PET-MAD-S 1.6 (machine-learned potential) run on Heusler TaRu2Al finished: formation energy = -0.83 eV/atom